Computed values

Q: What does PBE+D3 give for In2PI [R3m] (at 0.5 GPa) (remark: doubtful)?
A: The CBM effective mass is 0.39 m_0.